DFT results

When AgCuZn4 in C2/m (-3% biaxial strain in the (100) plane) is calculated with r2SCAN, the maximum distance from Zn to its first-shell neighbors is 2.986 Å and the lattice strain Δd/d$_{0}$ of the (100) planes is 4.622 %. We ran SevenNet-0 (machine-learned potential) on rhombohedral Ga1 Ni1 Ru2 Sc4 in R$\bar{3}$m and found that its mean atomic volume is 17 Å^3/atom. When hexagonal As1 H1 In1 Rb1 in P6$_{3}$mc is calculated with PBEsol, the calculated E$_{g}$ is 0.7 eV. When monoclinic ordered In$_{0.125}$Al$_{0.875}$As$_{0.875}$P$_{0.125}$ in Cm ((100) in-plane biaxial strain of +3%, no out-of-plane cell relaxation) is calculated with SevenNet-0 (machine-learned potential), the total energy per atom referenced to zero strain is 19.70 meV atom⁻¹ and the average in-plane stress (tensile positive) is 4.087 GPa. We ran MACE-MPA-0 (machine-learned potential) on TaW4ZrN6 in P-6m2 and found that its compression modulus is 349 GPa. When Ba2RuPbS6 in P4/mmm (at 1 GPa) is calculated with PBEsol, the mean atomic volume is 24 Å^3/atom. We ran PBEsol on orthorhombic Au3 Mn2 Pd1 in Cmmm and found that its electronic DOS in a window of about ±0.4 eV centered on the Fermi energy is 0.520 states/eV per atom and its maximum local spin moment is 3.865 μB. Experimentally, Pd2 Si1 (P-62m) has a band gap of 0 eV (a metal, no gap). When cubic Pd2 Si1 in Fm$\bar{3}$m is calculated with r2SCAN, the calculated E$_{g}$ is 0.0 eV. When orthorhombic Ca1 Cu2 Ga1 Y1 in Imm2 is calculated with HISS, the calculated E$_{g}$ is 0.0 eV. We ran AM05 on Zr2GeC MAX phase in P63/mmc and found that its electronic DOS in a window of about ±0.2 eV centered on the Fermi energy is 0.347 states/eV per atom. We ran PBEsol on monoclinic Np1 Si2 in C2/c (under biaxial strain of +3% in the (010) plane) and found that its maximum distance from Np to its first-shell neighbors is 3.127 Å and its lattice strain Δd/d$_{0}$ of the (010) planes is -1.005 %. When tetragonal As2 In3 P1 in I$\bar{4}$m2 is calculated with SevenNet-0+D3(BJ) (machine-learned potential), the elastic stiffness constant C$_{44}$ is 24.77 GPa, the Poisson's ratio (Voigt–Reuss–Hill average) is 0.329, the Vickers hardness (empirical model) is 3.288 GPa, the longitudinal sound speed in the polycrystalline material is 4.003 km s⁻¹, the transverse wave speed c$_{T}$ in a polycrystalline solid is 2.022 km s⁻¹ and the Debye temperature from elastic constants is 224.2 K. We ran N12 on orthorhombic ordered CuSn$_{0.5}$Si$_{0.5}$P$_{2}$ in Ama2 (remark: doubtful: it includes the strain energy of another functional's geometry) and found that its configurational energy (I$\bar{4}$ ordering taken as zero) is 12.63 meV atom⁻¹. We ran PBEsol+SOC on tetragonal Cr1 Mn1 Pt6 in P4/mmm and found that its electronic DOS in a window of about ±0.2 eV centered on the Fermi energy is 1.075 states/eV per atom, its maximum local spin moment is 3.685 μB and its largest absolute orbital contribution to an atom's magnetic moment is 0.175 μB. When B2Al5P7 in R3m is calculated with PET-OMAD-S (machine-learned potential), the compression modulus is 95 GPa. When monoclinic As1 S4 Sc4 in C2/m is calculated with r2SCAN, the mean atomic volume is 20 Å^3/atom. When trigonal Co1 Cu1 in P3m1 (at p = 2 GPa) is calculated with WC, the net magnetization is 0.8 μ_B/atom. When 1T-NbSe2 in P-3m1 (-1.2% uniaxial strain along [11-20]) is calculated with HSE06+D3(BJ), the electronic DOS in a window of about ±0.2 eV centered on the Fermi energy is 0.404 states/eV per atom, the average electron speed at the Fermi level is 6.751 10⁵ m/s, the total energy per atom referenced to zero strain is 1.454 meV atom⁻¹ and the uniaxial tensile stress (negative in compression) is -1.908 GPa. We ran PBEsol on tetragonal B2 C1 O1 in I$\bar{4}$2d and found that its m$_{h}$* (harmonic average over directions) is 0.681 m_e. We ran HSE06+D3(BJ) on orthorhombic C$_{6}$H$_{10}$N$_{2}$O$_{4}$ in Ibam and found that its calculated E$_{g}$ is 2.4 eV. We ran r2SCAN+D3(BJ)-ATM+SOC on orthorhombic C$_{4}$H$_{6}$N$_{2}$Te$_{2}$Ge in Pmmn (at p = 1 GPa) and found that its calculated minimum direct band gap is 2.463 eV. When tetragonal Fe5 Mn2 Pt1 in P4mm is calculated with r2SCAN (remark: doubtful: the cell isn't fully relaxed), the mean atomic volume is 12 Å^3/atom. When KIn3Sb2Te2 in P-4m2 is calculated with r2SCAN, the CBM effective mass is 0.08 m_e. When monoclinic Al1 Ga1 In1 Te3 in Cm (under biaxial strain of +0.8% in the (001) plane) is calculated with HSE06+D3, the lattice parameter a is 18.27 Å, the cell parameter along the b axis is 4.192 Å, the unit-cell edge length c is 10.84 Å, the crystal density is 4.935 g cm⁻³, the mean nearest-neighbor separation is 2.627 Å and the minimum distance from Te to its nearest neighbors is 2.634 Å. We ran r2SCAN on Sn2Cd2SeTe3 in I4/mmm and found that its mean atomic volume is 29 Å^3/atom. When Cs2MnCl5Br in I4mm (spins up-up-down) is calculated with HSE06, the maximum local spin moment is 3.294 μB and the ΔE vs. the calculation with initially parallel spins is -1.933 meV per Mn atom. As measured, CdSnO3 (R-3) has a band gap of 3.07 eV (ilmenite). When ilmenite CdSnO3 in R-3 is calculated with HSE06, the calculated E$_{g}$ is 2.8 eV. We ran PBEsol on Ni2Cu7 in Immm (on the lattice of Ag2Cu7) and found that its mean nearest-neighbor separation is 2.555 Å and its average distance from the Ni site to its 11 nearest neighbors is 2.558 Å. We ran rVV10 on orthorhombic C2 Cl4 N3 P1 in Cmcm (at p = 1.5 GPa) and found that its calculated E$_{g}$ is 3.3 eV. We ran PBEsol on triclinic ordered InAs$_{0.4}$P$_{0.4}$Sb$_{0.2}$ in P1 (P1 ordering, 44% unlike pairs) and found that its calculated E$_{g}$ is 0.0 eV. When monoclinic Ca2 N1 Sb1 Zn1 in P2$_{1}$/m (under biaxial strain of +1% in the (100) plane) is calculated with HSE06, the lattice parameter a is 6.920 Å, the cell parameter along the b axis is 4.066 Å, the unit-cell edge length c is 8.372 Å, the crystal density is 4.177 g cm⁻³, the mean nearest-neighbor separation is 2.252 Å and the minimum distance from Sb to its nearest neighbors is 2.580 Å. When orthorhombic ordered In$_{0.8}$Al$_{0.2}$P$_{0.8}$Sb$_{0.2}$ in Imm2 (under biaxial strain of -1.5% in the (001) plane) is calculated with r2SCAN, the median ħω of optical transitions is 4.322 eV, the total energy per atom referenced to zero strain is 3.577 meV atom⁻¹ and the average in-plane stress (tensile positive) is -1.483 GPa.